{"formula": "PdAg8", "sg": "I4/mmm", "xc": "DFT (LDA)", "D(E) averaged from about 0.2 eV below to about 0.2 eV above E_F [states/eV per atom]": 0.254}
{"formula": "CdSe", "sg": "Fm-3m, cubic", "case": "chromium-for-cadmium substitution, 1 in 27", "xc": "DFT-r2SCAN", "a-axis length [Å]": 5.675, "average distance from the dopant site to its 6 nearest neighbors [Å]": 2.636, "change in average atomic volume [%]": -0.561}
{"formula": "IrTa4", "sg": "I4/m, tetragonal", "xc": "PET-MAD-S 1.6 (machine-learned potential)", "G_H [GPa]": 53.75, "Young's modulus E in the Hill approximation [GPa]": 145.8, "C11 [GPa]": 239.3, "C12 [GPa]": 116.5, "C13 [GPa]": 149.2, "C33 [GPa]": 206.6}
{"formula": "Ga3Al3N5P", "sg": "Cm", "case": "neutral N vacancy (site 4 of 5), 36-atom cell, from the pure elements", "xc": "DFT-HSE06", "remark": "doubtful: it includes the strain energy of another functional's geometry", "formation enthalpy [eV]": 4.86}
{"formula": "MoTa3W2", "sg": "Cmmm, orthorhombic", "xc": "OFR2", "remark": "doubtful: it includes the strain energy of another functional's geometry", "formation enthalpy [eV/atom]": -0.13}
{"formula": "GdAuCu4", "sg": "F-43m", "xc": "PBEsol+U+SOC", "D(E) averaged from about 0.4 eV below to about 0.4 eV above E_F [states/eV per atom]": 0.453, "maximum local spin moment [Bohr magnetons]": 6.871, "maximum on-site orbital magnetic moment (absolute value) [Bohr magnetons]": 0.006}
{"formula": "Sr4MnSnO8", "sg": "P4/mmm", "case": "N substituting for O (next to 1 Sn), 1 in 16", "xc": "DFT-PBEsol", "remark": "not the ground state; doubtful", "spin polarisation of the electronic states near the Fermi level [%]": 86.96}
{"formula": "As2Ni3Sb2 (010)", "sg": "P21/c, monoclinic", "case": "6.4 Å film", "xc": "DFT-PBEsol", "surface energy γ [J/m^2]": 1.08}
{"formula": "Ta2Ti (110)", "sg": "I4/mmm, tetragonal", "case": "7.0 Å film", "xc": "DFT-HSE06", "remark": "doubtful: it includes the strain energy of another functional's geometry", "surface energy γ [J/m^2]": 2.36}
{"formula": "BeTe", "sg": "F-43m", "case": "Ge substituting for Te, 1 in 27", "xc": "r2SCAN+D3(BJ)", "remark": "doubtful: it includes the strain energy of another functional's geometry", "substitution energy E_sub [eV]": 3.57}
{"formula": "Rh4InSe8", "sg": "F-43m", "case": "(001) surface, 5.3 Å film", "xc": "DFT (LDA)", "electron work function [eV]": 5.11}
{"formula": "CSbTi6", "sg": "R-3, rhombohedral", "case": "germanium-for-antimony substitution, 1 in 4", "xc": "PET-OMat-S (machine-learned potential)", "substitution energy E_sub [eV]": 0.01}
{"formula": "ClIRb", "sg": "P-1, triclinic", "case": "potassium-for-rubidium substitution, 1 in 10", "xc": "BEEF-vdW", "calculated width of the largest electronic gap close to E_F [eV]": 2.072, "calculated E_LUMO − E_HOMO [eV]": 2.072}
{"formula": "Nb4ZnC2As", "sg": "Amm2", "xc": "DFT-PBEsol", "D(E) averaged from about 0.4 eV below to about 0.4 eV above E_F [states/eV per atom]": 0.357}
{"formula": "HfSbSe4", "sg": "C2/m, monoclinic", "xc": "optB88-vdW", "formation enthalpy [eV/atom]": -0.76}
{"formula": "H3HgP", "sg": "P21/m, monoclinic", "xc": "r2SCAN+rVV10", "a-axis length [Å]": 5.212, "b lattice parameter [Å]": 5.141, "lattice constant c [Å]": 6.676, "volumetric mass density [g cm⁻³]": 4.491, "nearest-neighbor distance averaged over all atoms [Å]": 1.713, "lattice parameter β (conventional cell) [degrees]": 104.1}